Calculated properties

r2SCAN meta-GGA run on rhombohedral W3Mo3Te8 [R3, #146] finished: calculated density = 8.31 g/cm^3, signed distance to the hull of all other phases (positive above) = 32 meV per atom, cohesive energy = 4.40 eV per atom, electronic density of states at the Fermi level N(E_F) = 0.28 per eV per atom
r2SCAN meta-GGA run on monoclinic K2SrCu2Ge2Se6 [C2, #5] finished: calculated density = 4.11 g/cm^3, signed distance to the hull of all other phases (positive above) = 23 meV per atom, cohesive energy = 3.55 eV per atom
r2SCAN meta-GGA run on tetragonal TlLa2O2 [I4/mmm, #139] finished: calculated density = 7.22 g/cm^3, signed distance to the hull of all other phases (positive above) = -23 meV per atom, cohesive energy = 5.79 eV per atom
r2SCAN+rVV10 run on orthorhombic K2SrO2 [Pbcn, #60] finished: calculated density = 3.08 g/cm^3, signed distance to the hull of all other phases (positive above) = 103 meV per atom, cohesive energy = 3.74 eV per atom
r2SCAN meta-GGA run on ZrTiCo4 [F-43m] finished: calculated density = 7.83 g/cm^3, signed distance to the hull of all other phases (positive above) = 63 meV per atom, cohesive energy = 5.10 eV per atom, electronic density of states at the Fermi level N(E_F) = 0.62 per eV per atom
r2SCAN+rVV10 run on BC8 Sn finished: calculated density = 6.24 g/cm^3, signed distance to the hull of all other phases (positive above) = 77 meV per atom, electronic density of states at the Fermi level N(E_F) = 0.19 per eV per atom; vs experiment: Sn (white tin, I41/amd): density 7.3 g/cm³ (293 K)
r2SCAN meta-GGA run on Ca3AuSi4 [P-6] finished: calculated density = 3.94 g/cm^3, signed distance to the hull of all other phases (positive above) = 176 meV per atom, cohesive energy = 4.04 eV per atom, electronic density of states at the Fermi level N(E_F) = 0.30 per eV per atom
r2SCAN meta-GGA run on cubic Mo2Be3Si [P4332, #212] finished: calculated density = 6.28 g/cm^3, signed distance to the hull of all other phases (positive above) = 14 meV per atom, cohesive energy = 4.93 eV per atom, electronic density of states at the Fermi level N(E_F) = 0.46 per eV per atom
r2SCAN+rVV10 run on triclinic Cu5In17Se28 [P1, #1] finished: calculated density = 5.68 g/cm^3, signed distance to the hull of all other phases (positive above) = 27 meV per atom, cohesive energy = 3.42 eV per atom
optB86b-vdW run on monoclinic BiSe2 [C2/m, #12] finished: calculated density = 7.36 g/cm^3, signed distance to the hull of all other phases (positive above) = 23 meV per atom
r2SCAN meta-GGA run on orthorhombic SrAl2ThO6 [Cmcm, #63] finished: calculated density = 7.24 g/cm^3, signed distance to the hull of all other phases (positive above) = 33 meV per atom, cohesive energy = 6.75 eV per atom
r2SCAN meta-GGA run on monoclinic Ti47ReGe48 [Pm, #6] finished: calculated density = 6.44 g/cm^3, signed distance to the hull of all other phases (positive above) = 52 meV per atom, cohesive energy = 4.91 eV per atom, electronic density of states at the Fermi level N(E_F) = 0.30 per eV per atom
r2SCAN meta-GGA run on triclinic Co2Ni13 [P-1, #2] finished: calculated density = 9.26 g/cm^3, signed distance to the hull of all other phases (positive above) = 8 meV per atom, cohesive energy = 4.66 eV per atom, electronic density of states at the Fermi level N(E_F) = 1.03 per eV per atom
GGA-PBEsol run on rhombohedral MgTiN2 [R-3m, #166] finished: calculated density = 4.30 g/cm^3
r2SCAN+rVV10 run on monoclinic VO2F·H2O [Pc, #7] finished: calculated density = 3.02 g/cm^3, signed distance to the hull of all other phases (positive above) = -11 meV per atom, cohesive energy = 4.72 eV per atom
r2SCAN meta-GGA run on monoclinic Li6CdGe3Te2Se4S4 [Pc, #7] finished: calculated density = 3.69 g/cm^3, signed distance to the hull of all other phases (positive above) = 4 meV per atom, cohesive energy = 3.33 eV per atom
r2SCAN+rVV10 run on orthorhombic Cs12Ag5BiCuTa5Te20Se4 [F222, #22] finished: calculated density = 5.46 g/cm^3, signed distance to the hull of all other phases (positive above) = 59 meV per atom, cohesive energy = 3.57 eV per atom
r2SCAN meta-GGA run on Mg6Sc2O9 [P-31m] finished: calculated density = 3.63 g/cm^3, signed distance to the hull of all other phases (positive above) = 56 meV per atom, cohesive energy = 5.76 eV per atom
r2SCAN meta-GGA run on monoclinic BaIrAs2 [P21/m, #11] finished: calculated density = 8.18 g/cm^3, signed distance to the hull of all other phases (positive above) = 82 meV per atom, cohesive energy = 4.53 eV per atom, electronic density of states at the Fermi level N(E_F) = 0.42 per eV per atom
r2SCAN meta-GGA run on hexagonal HfZr3Ti5 [P-6m2, #187] finished: calculated density = 6.36 g/cm^3, signed distance to the hull of all other phases (positive above) = 38 meV per atom, cohesive energy = 5.18 eV per atom, electronic density of states at the Fermi level N(E_F) = 0.84 per eV per atom
r2SCAN meta-GGA run on rhombohedral Cd4ZnS5 [R3m, #160] finished: calculated density = 4.64 g/cm^3, signed distance to the hull of all other phases (positive above) = 24 meV per atom, cohesive energy = 2.86 eV per atom
r2SCAN+rVV10 run on trigonal AgAlP2S6 [P-31c, #163] finished: calculated density = 3.18 g/cm^3, signed distance to the hull of all other phases (positive above) = -13 meV per atom, cohesive energy = 3.78 eV per atom
r2SCAN meta-GGA run on tetragonal Zr3Co39Ga38 [P4, #75] finished: calculated density = 8.94 g/cm^3, signed distance to the hull of all other phases (positive above) = 46 meV per atom, cohesive energy = 4.05 eV per atom, electronic density of states at the Fermi level N(E_F) = 0.30 per eV per atom
r2SCAN meta-GGA run on tetragonal Ra24Si8O39(O2) [I4/m, #87], nonmagnetic calculation finished: calculated density = 7.96 g/cm^3, cohesive energy = 5.57 eV per atom